According to PBEsol+D3(BJ), the point defect S_N (next to 3 Al and 1 Ga) in monoclinic Al3 Ga1 N2 P2 (space group Cm) (1 of 8 replaced) (remark: doubtful: it includes the strain energy of another functional's geometry) has a substitution energy of 0.2 eV.
According to DFT (LDA), the point defect I_Te (next to 4 Ge and 2 Sn) in monoclinic Ge3 Se4 Sn3 Te2 (space group Cm) (1 of 6 replaced) (remark: doubtful) has a substitution energy of 0.1 eV.
According to DFT-r2SCAN, Cd substituting for Sn in Rh3Sn (space group I4/mmm) (1 in 8) has a substitution energy of 1.1 eV.
At the DFT-r2SCAN level, the point defect Sb_Si in rhombohedral Ge3 N8 Si1 Zr2 (space group R3m) (1 of 4 replaced) shows a substitution energy of 3.7 eV.
According to DFT-HSE06, the point defect La_Y in tetragonal In1 Y2 Zn2 (space group P4/mbm) (1 of 12 replaced) has a substitution energy of 0.3 eV.
At the MS0 level, the point defect Mg_In (next to 2 P and 2 Sb) in monoclinic Ga3 In2 P2 Sb3 (space group Cm) (1 of 6 replaced) (remark: doubtful: it includes the strain energy of another functional's geometry) shows a substitution energy of -0.5 eV.
According to DFT-HSE06, Zr substituting for Nb in A15 Nb3Sn (space group Pm-3n) (1 in 24) (remark: doubtful: the cells may differ in a second way, such as a distortion that only some of them made, so their differences needn't come from the stated change) has a substitution energy of 0.0 eV.
According to DFT (LDA), the point defect Al_As (3-fold site) in α-As2Te3 (1 of 12 replaced) (remark: doubtful: it includes the strain energy of another functional's geometry) has a substitution energy of -0.7 eV.
According to DFT-r2SCAN, Cu substituting for Zn (next to 4 Ta and 8 Zn) in TaZn3 (space group P4/mmm) (1 in 24) has a substitution energy of -0.2 eV.
According to PET-OMAD-S (machine-learned potential), the point defect La_Ca in tetragonal Ca1 P2 Pd4 (space group P42/mnm) (1 of 4 replaced) has a substitution energy of -0.8 eV.
According to DFT-PBEsol, the point defect P_S (site 4 of 7) in monoclinic Ga4 S7 Sn1 (space group Pc) (1 of 14 replaced) has a substitution energy of 1.9 eV.
According to DFT-HSE06, the point defect B_Te (3-fold site) in Chevrel-phase Mo3Te4 (1 of 16 replaced) (remark: doubtful: it includes the strain energy of another functional's geometry) has a substitution energy of 3.0 eV.
At the PET-OMat-S (machine-learned potential) level, Sb substituting for V in D022 VPt3 (space group I4/mmm) (1 in 8) shows a substitution energy of 1.4 eV.
According to r²SCAN+SOC, the point defect Nb_Ta (site 1 of 2) in tetragonal C4 Hf1 Ta3 (space group I4/mmm) (1 of 12 replaced) (remark: doubtful: it includes the strain energy of another functional's geometry) has a substitution energy of 0.1 eV.
At the PET-OMAD-S (machine-learned potential) level, the point defect Al_Mo in Cr3Si-type Mo3Sn (1 of 24 replaced) shows a substitution energy of 0.4 eV.
At the DFT-r2SCAN level, Pd substituting for Cu in Ni2CuAl3 (space group P4/mmm) (1 in 4) shows a substitution energy of -1.2 eV.
According to DFT-PBEsol, the point defect Bi_Ge (next to 2 Ge and 2 Si) in orthorhombic Ge3 Si1 Sn2 (space group Pmm2) (1 of 12 replaced) (remark: doubtful) has a substitution energy of 0.8 eV.
At the rVV10 level, Cl substituting for Se (site 3 of 5) in Hf3Ti2Se10 (space group P-3m1) (1 in 30) shows a substitution energy of -0.8 eV.
At the r²SCAN+SOC level, Na substituting for Pt in 1T-PtSe2 (space group P-3m1) (1 in 18) (remark: doubtful: it includes the strain energy of another functional's geometry) shows a substitution energy of 1.2 eV.
According to PET-OMAD-S+D3(BJ) (machine-learned potential), Sn substituting for As (site 2 of 6) in In4Ga3As6Sb (space group Cm) (1 in 18) has a substitution energy of 1.2 eV.
At the r²SCAN+rVV10 level, the point defect Pb_Sn in orthorhombic Ge1 Mg2 N4 Sn1 (space group Pmn21) (1 of 4 replaced) shows a substitution energy of 1.9 eV.
At the SevenNet-0 (machine-learned potential) level, the point defect In_Sn in orthorhombic Ca2 O4 Sn1 (space group Imma) (1 of 4 replaced) shows a substitution energy of 1.6 eV.
At the DFT-r2SCAN level, the point defect Co_Pt in tetragonal H4 Pt1 Sr2 (space group I4/mmm) (1 of 5 replaced) shows a substitution energy of 2.6 eV.
At the DFT-r2SCAN level, the point defect Si_Ge in monoclinic Ge1 Pd1 S3 (space group C2/m) (1 of 6 replaced) (remark: doubtful: it includes the strain energy of another functional's geometry) shows a substitution energy of -1.0 eV.
At the DFT (LDA) level, the point defect Ni_Ag in tetragonal Ag1 Au6 (space group P4/mmm) (1 of 4 replaced) (remark: doubtful: it includes the strain energy of another functional's geometry) shows a substitution energy of 0.4 eV.
According to DFT-HSE06, Cu substituting for Zn in CdZnSeTe (space group Pmn21) (1 in 8) has a substitution energy of 1.7 eV.
At the DFT-PBEsol level, Bi substituting for Se (site 1 of 2) in MgGaAlSe2Te2 (space group P1) (1 in 10) shows a substitution energy of 2.4 eV.
According to DFT-PBEsol, the point defect Sn_As (site 2 of 2) in triclinic ordered GaAs0.5Sb0.5 (space group P1) (1 of 8 replaced) has a substitution energy of 1.0 eV.
According to OFR2, the point defect Ge_C (next to 3 Mo and 3 Zr) in rhombohedral C4 Mo1 Ti1 Zr2 (space group R3m) (1 of 16 replaced) (remark: doubtful: it includes the strain energy of another functional's geometry) has a substitution energy of 1.9 eV.
According to optB88-vdW, the point defect Co_Rh in rhombohedral Ca2 Pt1 Rh3 (space group R-3m) (1 of 12 replaced) (remark: doubtful: it includes the strain energy of another functional's geometry) has a substitution energy of 0.7 eV.
According to r²SCAN+rVV10, the point defect Li_In in cubic In1 N1 (space group F-43m) (1 of 27 replaced) has a substitution energy of 3.0 eV.
At the PET-OMAD-S (machine-learned potential) level, Cd substituting for Ga (4-fold site) in La2Pd4Ga3Si (space group C222) (1 in 9) shows a substitution energy of 0.6 eV.